Formula  Space group  System  Theory  Result
KLiNb₂O₆  No. 146  -  r2SCAN meta-GGA  CBM effective mass 1.07 mₑ
Ga3PSb2  P3m1  at 1 GPa  HSE06 hybrid DFT  electronic density of states near the Fermi level (within about 0.2 eV) 0.017 states/eV per atom
Ca6HfSe8  Fm-3m  -  DFT (PBEsol)  reciprocal of the direction-averaged inverse hole effective mass 0.456 mₑ; polycrystalline shear modulus in the Voigt-Reuss-Hill approximation 30.19 GPa; polycrystalline Young's modulus (Hill) 74.25 GPa; single-crystal elastic constant C11 101.7 GPa; single-crystal elastic constant C12 17.80 GPa; single-crystal elastic constant C44 24.18 GPa
CaNbNO2  P4mm  -  DFT (PBEsol)  formation energy -2.33 eV per atom
Mg₂HfPt₃  No. 123  -  MACE-MPA-0 (machine-learned potential)  polycrystalline shear modulus in the Voigt-Reuss-Hill approximation 40.06 GPa; polycrystalline Young's modulus (Hill) 109.6 GPa; single-crystal elastic constant C11 161.6 GPa; single-crystal elastic constant C12 142.6 GPa; single-crystal elastic constant C13 107.1 GPa; single-crystal elastic constant C33 204.6 GPa
MgZrN₂  No. 166  -3% biaxial strain parallel to (0001), zero out-of-plane strain  PBEsol0  calculated band gap 2.39 eV
Al₅As₃Sb₂  No. 44  -  DFT (PBEsol)  V/N 25.3 Å3/atom
KNaLi₂Be₄P₄  No. 12  -  PBE0  calculated band gap 2.65 eV